Simulation summary

YSc3Pt2 (Pmc2_1) / r2SCAN / absorption of a small sphere in water (400 to 700 nm) 20 μm²/μm³ / absorption of a small sphere in water (700 to 1350 nm) 6.5 μm²/μm³
Pt2Au (I4/mmm) / r2SCAN / absorption of a small sphere in water (400 to 700 nm) 15 μm²/μm³ / absorption of a small sphere in water (700 to 1350 nm) 2.8 μm²/μm³
ScNb5C3 (C2/m) / r2SCAN / absorption of a small sphere in water (400 to 700 nm) 14 μm²/μm³ / absorption of a small sphere in water (700 to 1350 nm) 5.6 μm²/μm³
VRu2Rh (P4/mmm) / r2SCAN / absorption of a small sphere in water (400 to 700 nm) 6.0 μm²/μm³ / absorption of a small sphere in water (700 to 1350 nm) 2.5 μm²/μm³
PdPt6Cu (Fm-3m) / r2SCAN / absorption of a small sphere in water (400 to 700 nm) 12 μm²/μm³ / absorption of a small sphere in water (700 to 1350 nm) 2.1 μm²/μm³
AgAu4Zn2Si (R-3m) / r2SCAN / absorption of a small sphere in water (400 to 700 nm) 14 μm²/μm³ / absorption of a small sphere in water (700 to 1350 nm) 2.3 μm²/μm³
NiAu3 (P4/mmm) / r2SCAN / absorption of a small sphere in water (400 to 700 nm) 20 μm²/μm³ / absorption of a small sphere in water (700 to 1350 nm) 3.3 μm²/μm³
La3MgCo (Pm-3m) / r2SCAN / absorption of a small sphere in water (400 to 700 nm) 21 μm²/μm³ / absorption of a small sphere in water (700 to 1350 nm) 6.4 μm²/μm³
LaCuZn (Pnma) / r2SCAN / absorption of a small sphere in water (400 to 700 nm) 23 μm²/μm³ / absorption of a small sphere in water (700 to 1350 nm) 4.6 μm²/μm³
BaCuBi2 (Cmcm) / r2SCAN+rVV10 / absorption of a small sphere in water (400 to 700 nm) 17 μm²/μm³ / absorption of a small sphere in water (700 to 1350 nm) 7.9 μm²/μm³
Hf3Ti7Ga3Sb3 (P-62m) / r2SCAN / absorption of a small sphere in water (400 to 700 nm) 17 μm²/μm³ / absorption of a small sphere in water (700 to 1350 nm) 4.5 μm²/μm³
Fe5Ni3 (Fmmm) / r2SCAN / absorption of a small sphere in water (400 to 700 nm) 14 μm²/μm³ / absorption of a small sphere in water (700 to 1350 nm) 5.1 μm²/μm³
NiAl12 (Im-3) / r2SCAN / absorption of a small sphere in water (400 to 700 nm) 5.2 μm²/μm³ / absorption of a small sphere in water (700 to 1350 nm) 1.3 μm²/μm³
Ba3Pd3Zn8 (Immm) / r2SCAN / absorption of a small sphere in water (400 to 700 nm) 25 μm²/μm³ / absorption of a small sphere in water (700 to 1350 nm) 6.1 μm²/μm³
Y2FeSi (Amm2) / r2SCAN / absorption of a small sphere in water (400 to 700 nm) 19 μm²/μm³ / absorption of a small sphere in water (700 to 1350 nm) 6.2 μm²/μm³
Ta2RhSe6 (C2/m) / r2SCAN+rVV10 / absorption of a small sphere in water (400 to 700 nm) 8.1 μm²/μm³ / absorption of a small sphere in water (700 to 1350 nm) 5.1 μm²/μm³
NbRuPd (Cmcm) / r2SCAN / absorption of a small sphere in water (400 to 700 nm) 7.2 μm²/μm³ / absorption of a small sphere in water (700 to 1350 nm) 3.0 μm²/μm³
La2AuGa (Amm2) / r2SCAN / absorption of a small sphere in water (400 to 700 nm) 27 μm²/μm³ / absorption of a small sphere in water (700 to 1350 nm) 6.0 μm²/μm³
Cu5Zn3 (Cmmm) / r2SCAN / absorption of a small sphere in water (400 to 700 nm) 26 μm²/μm³ / absorption of a small sphere in water (700 to 1350 nm) 0.52 μm²/μm³
Ba2Ni3Ge2 (Pmma) / r2SCAN / absorption of a small sphere in water (400 to 700 nm) 24 μm²/μm³ / absorption of a small sphere in water (700 to 1350 nm) 6.1 μm²/μm³
Sr2MgNi3Ge4 (P-4m2) / r2SCAN / absorption of a small sphere in water (400 to 700 nm) 28 μm²/μm³ / absorption of a small sphere in water (700 to 1350 nm) 6.6 μm²/μm³
YMg2Bi2 (P-3m1) / r2SCAN+rVV10 / absorption of a small sphere in water (400 to 700 nm) 11 μm²/μm³ / absorption of a small sphere in water (700 to 1350 nm) 8.8 μm²/μm³
ErPd3S4 (Pm-3n) / r2SCAN / absorption of a small sphere in water (400 to 700 nm) 13 μm²/μm³ / absorption of a small sphere in water (700 to 1350 nm) 4.8 μm²/μm³
SrAu2Si2 (P4/nmm) / r2SCAN / absorption of a small sphere in water (400 to 700 nm) 22 μm²/μm³ / absorption of a small sphere in water (700 to 1350 nm) 6.7 μm²/μm³